Computed values

With r²SCAN, we obtain for Co at the (101̄2)[12̄10] symmetric tilt grain boundary of hcp Ru (1 solute atom per 0.69 nm²) (remark: not checked against measurements) a free-surface segregation energy from a substitutional site in bulk Ru (negative if bound) (solute at its most stable site on either fracture surface) of -0.67 eV.